TiNiGe [P31m], neutral Ge vacancy (next to 3 Ni and 6 Ti), 27-atom cell, from the pure elements
functional: PET-OMat-S (machine-learned potential)
defect formation enthalpy ΔHf: 2.98 eV

Mg2PbSnSe4 (magnesium lead tin selenide) [Pmm2]
functional: HSE06
calculated max. energy gap near EF: 1.134 eV
calculated occupied-unoccupied gap: 1.134 eV

intermetallic IrNi3CuAl5 [P4mm], (110) facet, 6.2 Å thick film
functional: r2SCAN+rVV10
work function: 4.89 eV

intermetallic Pt4CuSn [C2/m], (100) facet, 8.8 Å thick film
functional: r²SCAN
work function: 5.11 eV